Simulation summary

Within r²SCAN+rVV10, tricarbonyl(trimethylenemethane)ruthenium adsorbed on a full inhibitor layer of methanesulfonic acid (bound by MeSO3H + OH* → CH3SO3* + H2O; 3.4 per nm²), less one molecule per cell, on a-SiO₂ (4.1 OH/nm²) (1.45 nm² cell) (remark: not checked against measurements; one patch of a glass that a learned potential made; the slab has a lower form) is found to have a molecular adsorption energy (negative if bound) of -0.83 eV.